Task: estimate the r²SCAN result for the 72 In atoms in glassy In2O3 (pristine structure from quench run 6) (remark: not checked against measurements; a learned potential made the glass).
Answer: atom-to-atom spread (1σ) of the initial-state In 1s shift 0.27 eV, lowest initial-state In 1s core-level shift (CLS) with respect to the mean binding energy -0.63 eV and maximum initial-state In 1s binding-energy shift relative to the mean over these atoms 0.60 eV